DFT results

We ran TASK on interstitial H near the interface of SiO2 on Si(111) (0.8 Å into the amorphous SiO2 from interface 2, bonded to 1 O at charge +1, bonded to 1 Si at charge -1) (remark: one site in one model; a metastable level in HSE06; its rebonding leaves an atom further out short of a bond; the same calculation in HSE06 missed its lab check) and found that its energy of the +1/0 charge transition level above the valence-band maximum of silicon is 0.17 eV and its energy of the 0/-1 charge transition level above the valence-band maximum of silicon is 0.44 eV.
When a complex of magnesium substituting for hafnium and fluorine substituting for oxygen (Mg_Hf–F_O) in ordered Hf0.5Zr0.5O2 (space group Pc, no. 7) (polar orthorhombic phase, Hf and Zr in alternate (001) planes, charge 0, spin 1/2, on the O site with 1 Hf and 2 Zr at a mean 2.11 Å, about C1 symmetry, nucleus: Zr with 7 O at 2.01 to 2.27 Å, 2.27 Å from the atom with the most spin) is calculated with hybrid DFT (HSE06) (remark: this charge is never the stable one; the isotropic part is numerically unsure by about 3 MHz; the isotropic part lacks core polarization), the isotropic component of the ⁹¹Zr hyperfine tensor is 8.69 MHz.
We ran RPBE//rev-vdW-DF2 on SiH3Cl adsorbed on Si-terminated IrSi(011) (axes b < a < c) precovered with 4.4 PF3 per nm² (1.57 nm² cell) (remark: the same calculation in rev-vdW-DF2 missed its lab check on clean surfaces) and found that its adsorption energy ΔE_ads (exothermic negative) is 0.25 eV.
When a shorted metal-ferroelectric-metal structure of Pca2_1 Hf0.5Zr0.5O2(001) with Ru(0001) as top and bottom electrodes (8 cation planes thick, ordered alloy, hcp Ru strained to fit the film, abrupt single-domain model, polarization counted from cubic fluorite, polarized from bottom to top, with one O vacancy in the outermost layer at the top interface, one per 79 Å², neutral cell, planes counted from the interface that the polarization points away from) is calculated with r2SCAN+rVV10 (remark: not checked against measurements; the electrode is strained by up to 5.9%), the layer-resolved defect-induced band shift vs. E_F (cation layer 1) is -0.03 eV, the layer-resolved defect-induced band shift vs. E_F (cation layer 2) is -0.04 eV, the layer-resolved defect-induced band shift vs. E_F (cation layer 3) is -0.06 eV, the layer-resolved defect-induced band shift vs. E_F (cation layer 4) is -0.08 eV, the layer-resolved defect-induced band shift vs. E_F (cation layer 5) is -0.10 eV and the layer-resolved defect-induced band shift vs. E_F (cation layer 6) is -0.12 eV.
We ran PBEsol on r2SCAN geometries on vacancy-mediated migration of lanthanum in ruthenium monosilicide (space group Pm-3m, no. 221) (on the Si sublattice, in a pair with one Si vacancy) (remark: not checked against measurements) and found that its impurity–vacancy binding energy (positive if attractive) is 0.06 eV.
When the etch reaction CuCl(s) + iPrOH(g) → Cu(OiPr)(g) + HCl(g) of CuCl(s) (space group F-43m) is calculated with HSE06-D3(BJ)//r2SCAN+rVV10 (remark: only r2SCAN+rVV10 has a lab check's verdict), the overall reaction energy per removed atom is 3.99 eV.
We ran optB86b-vdW on r2SCAN geometries on antimony substituting for cobalt (Sb_Co) in cobalt disilicide (space group Fm-3m, no. 225) (remark: not checked against measurements) and found that its Sb impurity formation energy, referenced to bulk Sb and bulk Co is 4.02 eV.
When a complex of an oxygen vacancy and scandium substituting for hafnium (V_O–Sc_Hf) in monoclinic hafnium dioxide (energetically preferred configuration in each charge state) is calculated with DD-r2SCAN (remark: not checked against measurements), the relaxation volume of the defect with charge 0 is -1.1 Å³.